DFT results

Task: estimate the DFT-LDA result for ordered Sn₀.₇₅Ge₀.₂₅O₂ in #71.
Answer: lattice constant a 6.237 Å, lattice constant b 6.568 Å, lattice constant c 6.584 Å, density 6.855 g/cm³, mean distance to the nearest neighbour 1.953 Å and mean distance from Ge to its 6 nearest neighbours 1.919 Å

Q: What does PBE+D3(BJ) give for a sheet of VSnSe₄ in #10 (2 layers)?
A: The density of states within about 0.2 eV of the Fermi level is 0.489 states/eV per atom, the spin polarisation near the Fermi level is 56.19 % and the largest spin moment on one atom is 1.042 μB.

Q: What does DFT-LDA give for fcc Pd?
A: The density of states within about 0.2 eV of the Fermi level is 2.128 states/eV per atom and the mean Fermi velocity is 3.010 10⁵ m/s.

Q: What does DFT (PBEsol) give for the (100) face of BaFe₂OS₂ in #59 (5.8 Å film)?
A: The net magnetic moment is 1.11 μB/atom.